DFT results

gaseous Pt(OH)F5 by ωB97M-V//ωB97X-D3(BJ) (remark: the singlet is spin-contaminated, so the true gap may be twice this; strong spin-orbit coupling is left out) → energy of the singlet relative to the triplet 9.3 kJ/mol
reaction Al(Me-amd)(CH3)* → Al(Me-amd)* + CH3* on Al/Cu-terminated θ-CuAl2(101), Me-amd: N,N'-dimethylacetamidinate by rev-vdW-DF2 → Al-C distance in the transition state (breaking bond) 2.55 Å, magnitude of the transition state's imaginary frequency (rigid slab) 96 cm-1, net Bader charge on the adsorbate in the transition state 0.35 e, zero-point correction to the forward barrier -0.03 eV